[r2SCAN] Hf4CoSi (P4/mcc): Fermi-level density of states = 0.97 per eV per atom